Computed values

According to WC, BC2V6 (R-3, No. 148) (remark: doubtful: it includes the strain energy of another functional's geometry) has an energy of mixing from CV2 and BV2 in the P-3m1 structure of 4.133 meV/atom.